| crystal | symmetry | system | method | remark | result |
|---|---|---|---|---|---|
| bare Cu(111) | - | reaction HBpin → C6H12BO2* + H* (by C-H scission; HBpin = pinacolborane), 0.88 nm² cell | RPBE//r²SCAN+rVV10 | not checked against measurements | ΔE_r for forming the adsorbed products from the non-interacting reactants 1.90 eV |
| gas-phase insertion reaction of SiCl2 with TiBr4 giving Ti(SiBrCl2)Br3 | - | - | transition-state theory with Eckart tunneling on CCSD(T)//ωB97X-D3(BJ) | the same calculation in ωB97M-V missed its lab check on rates; part of the path wasn't followed, so the barrier may be higher; may be far slower at low pressure; its basis overbinds saddles with such heavy atoms, so the barrier is probably too low | log₁₀ of the second-order rate constant (cm³ molecule⁻¹ s⁻¹) in the infinite-pressure limit at 100 °C -18.6; log₁₀ of the second-order rate constant (cm³ molecule⁻¹ s⁻¹) in the infinite-pressure limit at 200 °C -17.7; log₁₀ of the second-order rate constant (cm³ molecule⁻¹ s⁻¹) in the infinite-pressure limit at 300 °C -17.1; log₁₀ of the second-order rate constant (cm³ molecule⁻¹ s⁻¹) in the infinite-pressure limit at 400 °C -16.6 |
| amorphous InGaZnO4 with a low mass density of 4.75 g cm⁻³ | - | In atom (with a share of the trapped electrons; neighbours O at 2.14, 2.18, 2.29 and 2.54 Å; nearest metal In at 2.86 Å; 1.94 Å from the defect) at an O vacancy (charge 0; the missing O was bonded to 3 In; nearest metals In at 1.9 Å, In at 2.1 Å, In at 2.4 Å, Ga at 3.3 Å and Ga at 3.6 Å) | r²SCAN | not checked against measurements; a learned potential made the glass; with the core hole its sign may differ | initial-state In 1s core-level binding energy shift relative to the In average in the defect-free film 0.89 eV; initial-state chemical shift of the In 1s XPS binding energy from the same atom's defect-free value 0.73 eV |
| 4H-silicon carbide | - | vanadium on the C site, polytype 4H, site C(k), defect charge +3, V off-site after relaxation, similar to interstitial + adjacent vacancy, free-carrier scattering excluded, 1E20 defects/cm3, temperature 300 K, relaxation-time approx. | HSE06 (partly with r²SCAN force constants) + T-matrix and Boltzmann transport | the same calculation in r2SCAN missed its lab check on dopants that give free carriers; the defect's scattering is probably a little low; from a small supercell, whose images affect the defect strongly | frequency at which the cumulative κ_L reaches 50% of its total 2.1 THz; phonon MFP at 50% thermal conductivity accumulation 2300 nm |
| alpha-Al2O3 | R-3c | Fe on Al's site, neutral, 5 unpaired electrons, 1e20 defects/cm³, averaged over directions | PBEsol (partly with r²SCAN force constants) + T-matrix and Boltzmann transport | the same calculation in r2SCAN missed its lab check; leaves out scattering by the defect's spin or reorientation | lattice thermal conductivity κ_L at 300 K for a boundary mean free path of 20 nm 11.5 W/m·K; lattice thermal conductivity κ_L at 300 K for a boundary mean free path of 100 nm 18.3 W/m·K; lattice thermal conductivity κ_L at 300 K for a boundary mean free path of 1000 nm 26.7 W/m·K |
| bare (001) surface of the monoclinic polymorph of HfO2 | - | ordered monolayer of the phosphonic acid C11H25O4P (R-PO(OH)2 → RPO3H* + H*, R = 11-hydroxyundecyl, H* on a surface anion), 3.79 molecules per square nanometre, with 1 in the computational cell | rev-vdW-DF2 | this kind of calculation missed its lab check; includes a rearrangement of the surface | monolayer thickness (top atom of the uncoated surface to top atom of the molecules, excluding H) 11.7 Å |
| solute Si at a Σ = 3 (110) twist boundary in BCC Mo | - | areal solute density 1/0.84 nm⁻² | RPBE | the same calculation in r2SCAN missed its lab check | ΔE_seg for the most stable segregation site, bulk Mo substitutional reference (negative = attractive) -0.13 eV |
| gaseous LaOF | - | name: fluorooxolanthanum | ωB97X-D3(BJ) | - | Hirshfeld atomic charge of La 1.05 e; Hirshfeld atomic charge of O -0.63 e; Hirshfeld atomic charge of F -0.42 e |
| bare Ir(111) | - | reaction OMe* + H* → MeOH (ligand's removal by adsorbed hydrogen; following MeOH → OMe* + H*), 1.02 nm² cell | transition-state theory on rev-vdW-DF2//r²SCAN+rVV10 | not checked against measurements | log10 of the rate constant in s⁻¹ from the start of the path at 100 °C 7.5; log10 of the rate constant in s⁻¹ from the start of the path at 200 °C 8.6; log10 of the rate constant in s⁻¹ from the start of the path at 300 °C 9.4; log10 of the rate constant in s⁻¹ from the start of the path at 400 °C 9.9 |
| hexagonal lanthanum oxide | - | O vacancy defect (Vac(O)), charge 0, on the O site with 6 La at 2.73 Å, atom: O with 4 La at 2.34 to 2.44 Å, 5.1 Å from the defect | HSE06 ΔSCF on r²SCAN geometries | such values missed their lab check | oxygen 1s core-electron binding energy minus its value at the same site in the defect-free lattice 0.04 eV; O 1s binding energy minus its site-averaged value in the defect-free lattice 0.17 eV |
| non-crystalline AlN | - | one Ne atom, at the diffusion-path bottleneck for a single cell, surrounding ring of 4 Al and 4 N, nearest atom of the undisturbed glass 1.24 Å from the centre, closest gas–glass pair Ne–Al at 1.94 Å | transition-state theory on r²SCAN+rVV10 | not checked against measurements; a learned potential made the glass; bonds of the glass change; uncertain by an order of magnitude or more; a real film may be far more permeable | log₁₀[P/(mol m⁻¹ s⁻¹ Pa⁻¹)] (that cell, dilute gas, 25 °C) -83.6; log₁₀[P/(mol m⁻¹ s⁻¹ Pa⁻¹)] (that cell, dilute gas, 200 °C) -58.0; log₁₀[P/(mol m⁻¹ s⁻¹ Pa⁻¹)] (that cell, dilute gas, 400 °C) -45.0 |
| disordered RuO2 layer on Ru(0001), with 3.8 OH per nm² (a model of ruthenium's native oxide) versus amorphous SiO2 with 4.1 OH per nm² | - | initial uptake of WF6 with no inhibitor, precursor at 10 Pa | transition-state theory on optB88-vdW//r²SCAN+rVV10 (no better than guessing on published processes) | r2SCAN+rVV10 missed its lab check on sticking probabilities; first steps on ideal surfaces, not a film's selectivity; one patch of a glass that a learned potential made; the limits are for a further step that takes 1 s or no time; the slab has a lower form; this approach missed its lab check on selectivity; uptake on oxidised Ru may be too low | lower limit of log10 of the uptake rate on oxidized Ru over that on SiO2 at 250 °C 3.6; lower limit of log10 of the uptake rate on oxidized Ru over that on SiO2 at 400 °C 2.6; lower limit of log10 of the uptake rate on oxidized Ru over that on SiO2 at 550 °C 2.3; log10 of the oxidized-Ru/SiO2 uptake rate ratio, upper limit, at 250 °C 5.8; log10 of the oxidized-Ru/SiO2 uptake rate ratio, upper limit, at 400 °C 4.8; log10 of the oxidized-Ru/SiO2 uptake rate ratio, upper limit, at 550 °C 4.1 |
| Cu_Ni in NiSi(010) (Ni/Si-terminated, site depth 5.0 Å) | - | crystal axes b, a, c in order of increasing length | RPBE on rescaled rev-vdW-DF2 geometries | the same calculation in rev-vdW-DF2 missed its lab check on pure metals | substitution energy ΔE_sub (Cu source: solid Cu, Ni sink: bulk ferromagnetic Ni) 1.26 eV |
| CsCl-type RuAl(110) / L12 Al3Sc(111) junction | - | stack order bottom → top, 12:5 coincidence-lattice match, strained by at most 1.6%, twist angle 19° between consecutive crystals' close-packed rows | r²SCAN | an idealized interface | bottom RuAl net charge per area (Bader partitioning) -7.8 e/nm²; Bader-partitioned net charge per unit area of the upper Al3Sc 7.8 e/nm² |
| Al3Sc | - | B step (close-packed, with a triangular microfacet) on the (111) surface, L12 structure, unreconstructed, one layer high, from the vicinal (221) surface with terraces 8.3 Å wide, second lowest-energy edge termination in PBEsol at midway chemical potentials, whose least coordinated atom is Al with 7 neighbours, with 0.33 fewer Sc atoms per period than the crystal and its terraces would have | RPBE on rescaled PBEsol geometries | the same calculation in r2SCAN+rVV10 missed its lab check | step-edge formation energy per repeat (Δμ at the centre of the window between the elemental limits) 588 meV; step line energy at the midpoint of the chemical potential range bounded by the pure elements 100.6 meV/Å; step energy per repeat unit under Al-rich conditions (Δμ_Al = 0 relative to elemental Al) 299 meV; step energy per repeat unit under Sc-rich conditions (Δμ_Sc = 0 relative to elemental Sc) 878 meV |
| beta-silicon nitride | - | Se on the N site (Se(N)), ground-state structure at each charge state q | r²SCAN | a doubtful state; its two charges lie on unlike sites or axes; not checked against measurements | (-1/-3) level relative to the valence band maximum 3.92 eV; pressure derivative of the (-1/-3) level position above the valence-band maximum -27 meV/GPa; pressure dependence of the (-1/-3) level depth below E_C, d(E_C − E_T)/dP 42 meV/GPa |
| isolated system of one neutral beryllium atom and one neutral copper atom | - | head-on impact, CM-frame energies, lowest electronic state obtained | scalar-relativistic MP2 | not checked against measurements | minimum interatomic separation R_min in a collision at 1 eV 1.469 Å; minimum interatomic separation R_min in a collision at 3 eV 1.349 Å; minimum interatomic separation R_min in a collision at 10 eV 1.131 Å; minimum interatomic separation R_min in a collision at 30 eV 0.896 Å; minimum interatomic separation R_min in a collision at 100 eV 0.666 Å; minimum interatomic separation R_min in a collision at 300 eV 0.4746 Å |
| gas-phase reaction CoCp(CO)2 + NH3 → Co(NH2)(CO)2 + CpH | - | - | transition-state theory on ωB97M(2)//ωB97M-V | not checked against measurements; the saddle lies below the separated products; far from the other functionals; a ground state's spin is unsure; the products need a change of spin; the barrier from the reactants' complex may be much higher | log10 k_eff (s⁻¹) per molecule at 100 Pa co-reactant pressure and 200 °C -29.9; log10 k_eff (s⁻¹) per molecule at 100 Pa co-reactant pressure and 300 °C -22.9; log10 k_eff (s⁻¹) per molecule at 100 Pa co-reactant pressure and 400 °C -18.0 |
| substitutional nitrogen impurity (N_O) in amorphous In2O3 | - | replacing O that was bonded to In at 2.09, 2.14, 2.21 and 2.27 Å, Fermi energy at the conduction band edge, with respect to ½N2 and ½O2 | HISS | a learned potential made the glass; not checked against measurements, and a related check on crystals missed; one site in one model | E_f (q = +1) 5.72 eV; E_f (q = -1) 4.22 eV |
| the gas-phase ion-pair formation e⁻ + HfOCl → HfO⁺ + Cl⁻ + e⁻ | - | - | r²SCAN-D4//ωB97X-D3(BJ) | not checked against measurements | reaction threshold energy from thermochemistry at 0 K 8.80 eV |
| (111) face of silicon whose topmost atoms each carry a single hydrogen atom | - | Hf atom (in Cl3Hf; bonded to 3 Cl, and to Si of the surface) of the adsorbed product of the step Si-H* + HfCl4 → Si-HfCl3* + HCl, surface concentration Γ = 0.87 nm⁻² | r²SCAN ΔSCF on r²SCAN+rVV10 geometries | not checked against measurements; the product may have lower forms; less sure, as electrons probably drifted into a level that the hole pulls down; less sure for a transition metal in a compound | Hf 4f7/2 XPS peak shift in binding energy, referenced to Hf with 4 bonded Cl neighbours in HfCl4 vapour -2.49 eV; Hf 4f7/2 BE shift due to final-state effects, referenced to Hf with 4 bonded Cl neighbors in HfCl4 vapor -2.20 eV |
| amorphous In-Ga-Zn-O (In:Ga:Zn = 2:2:1) | - | O atom (bonded to 2 In and 1 Ga; 3.38 Å from the defect) at interstitial H (charge -1; as a hydroxyl; nearest metals In at 2.6 Å, Ga at 2.7 Å, In at 2.8 Å, In at 2.9 Å and In at 2.9 Å) | LAK on r²SCAN geometries | such values missed their lab check; a learned potential made the glass; the structure isn't a minimum in HSE06; metals trap two of the electrons, and in HSE06 such forms are almost never as stable as charge +1; includes a lasting rearrangement of the glass | ¹⁷O quadrupolar coupling constant C_Q 4.11 MHz |
| decomposition of adsorbed Al(CH3CH(CH2)CH3)(CH3) to adsorbed Al(CH3) and CH3CH(CH2)CH3 on aluminum-terminated Al3Ti(110) | - | - | rev-vdW-DF2 | this method missed its lab check; no saddle, as the path falls straight to the products | barrier along the proposed path, relative to the adsorbed reactant 0.01 eV |
| amorphous indium-gallium oxide (3:1 In:Ga) | - | O atom (bonded to 2 In and 1 Ga at 1.92 to 2.11 Å), defect-free quenched configuration #1 | HSE06 on r²SCAN geometries | such values missed their lab check; a learned potential made the glass | ¹⁷O quadrupolar coupling constant C_Q 6.48 MHz |